We ran derived from AMSET without the carriers' screening of phonons (r2SCAN's bands fitted to HSE06's, with spin-orbit coupling), and from the phonons' Boltzmann equation (r2SCAN) on PbZrO4 [P2/c] (temperature: 300) and found that its n-type zT_max at 900 K with κ_lat extrapolated from 300 K is 0.143.
When NaAgGa2O4 [I-4] is calculated with derived from AMSET without the carriers' screening of phonons (r2SCAN's bands fitted to HSE06's, with spin-orbit coupling), and from the phonons' Boltzmann equation (r2SCAN), the n-type zT_max at 900 K with κ_lat extrapolated from 300 K is 0.1919.
When PbIn2S4 [Pnma] is calculated with derived from AMSET without the carriers' screening of phonons (r2SCAN's bands fitted to HSE06's, with spin-orbit coupling), and from the phonons' Boltzmann equation (r2SCAN+rVV10), the n-type zT_max at 900 K with κ_lat extrapolated from 300 K is 0.646.
We ran derived from AMSET without the carriers' screening of phonons (r2SCAN's bands fitted to HSE06's, with spin-orbit coupling), and from the phonons' Boltzmann equation (r2SCAN+rVV10) on BaLaCuTe3 [Pnma] and found that its n-type zT_max at 900 K with κ_lat extrapolated from 300 K is 0.614.
We ran derived from AMSET without the carriers' screening of phonons (r2SCAN's bands fitted to HSE06's, with spin-orbit coupling), and from the phonons' Boltzmann equation (r2SCAN+rVV10) on Mg2ZnSeS2 [Cmc21] and found that its n-type zT_max at 900 K with κ_lat extrapolated from 300 K is 0.097.